According to rev-vdW-DF2, Ca₅S₂Se₄Sr (space group C2/m) (remark: doubtful: it includes the strain energy of another functional's geometry) has an enthalpy of mixing ΔH_mix from the Immm end members Sr₃SSe₂ and Ca₃SSe₂ of 8.036 meV atom⁻¹. At the HSE06 level, CaSSe₂Sr₂ (space group C2/c) (remark: doubtful: it includes the strain energy of another functional's geometry) shows an enthalpy of mixing ΔH_mix from the Immm end members Sr₃SSe₂ and Ca₃SSe₂ of 12.97 meV atom⁻¹.